| crystal | symmetry | case | functional | remark | ΔE for SiH₄ release [eV per molecule] |
|---|---|---|---|---|---|
| Si₂H₆Te | P1̄ | species: H2 SiH4, start: crystal | r2SCAN+D4 | the crystal is unstable | 0.15 |